Simulation summary

formula  case  theory  remark  segregation energy at the most stable site, relative to the most stable site in bulk Cu (negative = bound) [eV]
Ru at the Σ3 (112)[1-10] symmetric tilt grain boundary in fcc Cu  1.6 solute atoms per nm²  r²SCAN  this method missed its lab check  -0.08